1. Dy<sub>4</sub>Ni<sub>2</sub>InGe<sub>4</sub> in No. 12: r²SCAN bulk modulus K 97 GPa
2. Rb<sub>2</sub>YbMgAs<sub>2</sub> in No. 115: HSE06 calculated bandgap energy 1.22 eV
3. TaV3Ga2C2 in P3m1: r²SCAN plasma energy ħω_p 3.86 eV, root mean square (RMS) electron velocity on the Fermi surface 3.72 ×10⁵ m/s, product of electrical resistivity ρ and carrier mean free path λ 13.3 ×10⁻¹⁶ Ω m², lowest free-carrier plasma energy 2.43 eV, highest plasma frequency ω<sub>p</sub> in any direction 4.41 eV, ρ × λ (best axis) 10.5 ×10⁻¹⁶ Ω m²
4. Zn<sub>3</sub>GaAl<sub>12</sub> in No. 123: r²SCAN lightness in the CIE L*a*b* color space 95, CIELAB a* -1, b* value -2, chroma in the CIE L*a*b* colour space 2
5. ScMg<sub>5</sub>Cu<sub>6</sub> in No. 65: r²SCAN imaginary part of the dielectric constant due to interband transitions at 0.5 eV 126, imaginary part of the dielectric constant due to interband transitions at 0.75 eV 62, imaginary part of the dielectric constant due to interband transitions at 1 eV 47, imaginary part of the dielectric constant due to interband transitions at 1.25 eV 36, imaginary part of the dielectric constant due to interband transitions at 1.5 eV 24, imaginary part of the dielectric constant due to interband transitions at 2 eV 15
6. Cs4CaU3O12 in Im-3m: HSE06 calculated bandgap energy 3.66 eV
7. LuSeCl in No. 59: r2SCAN+rVV10 hole effective mass along the a axis 0.32 m_0, effective hole mass parallel to b 0.68 m_0, m<sub>h</sub>* along c 38 m_0
8. Y<sub>8</sub>GeSi<sub>3</sub>Te<sub>4</sub> in No. 166: r2SCAN+rVV10 electron occupation of the 3p subshell per silicon atom 3.3, barycentre of the filled part of the Si 3p band referenced to the Fermi energy -1.29 eV, electron occupation of the 5s subshell per tellurium atom 1.7, barycentre of the filled part of the Te 5s band referenced to the Fermi energy -11.70 eV, electron occupation of the 5p subshell per tellurium atom 4.6, barycentre of the filled part of the Te 5p band referenced to the Fermi energy -3.34 eV
9. YbPd2As2 in I4/mmm: r²SCAN cell volume per atom 18.6 Å³ per atom
10. Ca<sub>2</sub>NiN<sub>2</sub> in No. 139: r²SCAN average electron effective mass 3.70 m_0
11. CrO<sub>3</sub> in No. 62: r2SCAN+rVV10 C11 66.1 GPa, C12 12.7 GPa, C13 10.7 GPa, C22 33.9 GPa, C23 10.5 GPa, C33 22.5 GPa
12. Pd<sub>13</sub>Si<sub>2</sub> in No. 2: r²SCAN average Pd Bader charge -0.18 e, average Si Bader charge 1.19 e
13. SrY<sub>2</sub>Rh<sub>9</sub> in No. 166: r²SCAN lightness in the CIE L*a*b* color space 85, CIELAB a* 0.00, b* value 5, chroma in the CIE L*a*b* colour space 5
14. Li<sub>2</sub>Ca<sub>5</sub>F<sub>12</sub> in No. 12: r²SCAN nearest-neighbour Li–F distance 1.93 Å, nearest-neighbour Ca–F distance 2.19 Å
15. ZrCu<sub>2</sub>Zn<sub>3</sub> in No. 191: r²SCAN electron occupation of the 4d subshell per zirconium atom 3.5, barycentre of the filled part of the Zr 4d band referenced to the Fermi energy -2.00 eV, electron occupation of the 3d subshell per copper atom 9.7, barycentre of the filled part of the Cu 3d band referenced to the Fermi energy -3.59 eV, electron occupation of the 3d subshell per zinc atom 10, barycentre of the filled part of the Zn 3d band referenced to the Fermi energy -7.64 eV
16. Ni<sub>2</sub>CoPdTe<sub>6</sub> in No. 146: r²SCAN DOS at the Fermi level (SOC included) 0.54 per eV per atom